Q: What does optB88-vdW//rev-vdW-DF2 give for the reaction Ru(C2H5)Cp(CO)2* → Ru(CH3CH)Cp(CO)2* + H* on Ru(10-11) (remark: the same calculation in rev-vdW-DF2 missed its lab check; the barrier may be far too high, as the path may not begin at the reactant's lowest pose)?
A: The activation barrier from the adsorbed reactant is 0.60 eV.

Q: What does RPBE//rev-vdW-DF2 give for MoCl5* dissociation to MoCl4* + Cl* on CH3/Mo(321) with 7.2 CH3 species/nm² (simulation cell of 1.11 nm² in the surface plane) (remark: the layer rearranges into a higher form than its reference, and a lower one may exist; the search may have missed a lower arrangement of the layer; the reactant is unbound in this method, so this means little)?
A: The activation barrier from the adsorbed reactant is 0.25 eV.

Task: estimate the RPBE//rev-vdW-DF2 result for the reaction CH3N(CH2)CH2* → CH2N(CH2)CH2* + H* on Al/Cu-terminated η2-CuAl(001) (axes b < c < a).
Answer: activation barrier from the adsorbed reactant 1.31 eV

Q: What does r2SCAN+rVV10//rev-vdW-DF2 give for surface reaction Rh(CF3C(O)CC(CF3)O)(CO)2* = Rh(CO)2* + CF3C(O)CC(CF3)O* at Rh(100) (remark: the same calculation in rev-vdW-DF2 missed its lab check; only an estimate, as no saddle converged)?
A: The activation barrier from the adsorbed reactant is 0.50 eV.